DFT results

HSE run on Ta2WSe4Te2 [P3m1] (remark: doubtful: the cell's symmetry or starting geometry may have kept it from a lower structure) finished: near-Fermi-level density of states (DOS, window half-width ≈ 0.4 eV) = 0.457 states/eV per atom
TM run on KAt [Fm-3m], (110) facet, thickness t = 12.7 Å finished: theoretical smallest direct gap = 2.915 eV
HSE run on Mg2TiSiN4 [Pmn21], neutral interstitial helium, supercell size: 32 atoms finished: theoretical largest gap near E_F = 3.994 eV, theoretical energy gap between occupied and unoccupied states = 3.994 eV
GGA-PBEsol run on BaAuO2 [R-3m], (10-10) facet, thickness t = 10.9 Å finished: WF = 4.57 eV